DFT results

[scalar-relativistic ωB97M-V] an isolated pair of neutral Cl and Se atoms, lowest electronic state found, spin-unrestricted (remark: unlike r2SCAN's): net unpaired electron count at an internuclear distance of 0.3 Å = 1, net unpaired electron count at an internuclear distance of 0.35 Å = 1, net unpaired electron count at an internuclear distance of 0.8 Å = 1
[HISS] a regular O atom near the interface of amorphous Al2O3 on amorphous InGa3Zn2O8, 1.2 Å into the amorphous Al2O3 from interface 1, total charge +1, reaction: O-H → H on another O, sought towards the channel's middle (remark: one path at one site in one model; the reactants have a lower arrangement; not checked against measurements): barrier for the forward reaction = 0.42 eV
[r2SCAN+rVV10 with HSE06 band edges + a hydrogenic model with r2SCAN's band mass] 3R-MoS2 (R3m), As on S's site, on the 3a site with 3 Mo neighbours at a mean 2.40 Å, in the growth that favours it most, with chemical potentials relative to the elements of -0.19 eV for As and -1.23 eV for S (remark: not checked against measurements): defect formation energy of the 0 charge state for EF at the valence band edge = 0.96 eV
[rev-vdW-DF2//r2SCAN+rVV10] bare W(110), reaction Mo(NMe2)4 → C8H23MoN4* + H* (by C-H scission; Mo(NMe2)4 = tetrakis(dimethylamido)molybdenum) at a full inhibitor layer of acetylacetone (enol) (bound by Hacac → C5H7O2* + ½ H2; 2.7 per nm²), 1.48 nm² cell (remark: not checked against measurements): ETS relative to the separated reactants = 1.17 eV, activation barrier relative to the adsorbed state = 1.82 eV, inhibitor-induced shift in transition-state energy (inhibited minus uninhibited surface, each at its best site) = 4.99 eV
[detailed balance with unit sticking on optB88-vdW//rev-vdW-DF2] SiCl2I2/C54-TiSi2(111) (Si-terminated) (remark: the same calculation in rev-vdW-DF2 missed its lab check on binding energies): base-10 logarithm of the desorption rate constant in s⁻¹ at 200 °C = 10.5, base-10 logarithm of the desorption rate constant in s⁻¹ at 300 °C = 11.6, base-10 logarithm of the desorption rate constant in s⁻¹ at 400 °C = 12.3
[r2SCAN+rVV10] one Cd atom on an ideal, vacancy-free hexagonal bilayer SiO2 film (free-standing), TS for passing through the sheet: E_def of the sheet = 0.26 eV
[HSE06 (partly with r2SCAN force constants) + T-matrix and Boltzmann transport] zincblende BP, V_B, -3 charge state, 1 × 10²⁰ defects per cm³, excluding phonon scattering by free carriers (remark: the same calculation in r2SCAN missed its lab check on dopants that give free carriers; from a small supercell, whose images affect the defect strongly; a lower structure may have been missed; this charge state may not be the stable one): phonon thermal conductivity kph at 300 K for a Casimir length of 20 nm = 25.1 W m⁻¹ K⁻¹, phonon thermal conductivity kph at 300 K for a Casimir length of 100 nm = 52.1 W m⁻¹ K⁻¹, phonon thermal conductivity kph at 300 K for a Casimir length of 1000 nm = 94.8 W m⁻¹ K⁻¹
[ωB97M-V//ωB97X-D3(BJ)] gaseous HfF3(NCMe), name: (acetonitrile)trifluorohafnium (remark: not checked against measurements): adiabatic electron affinity = 1.19 eV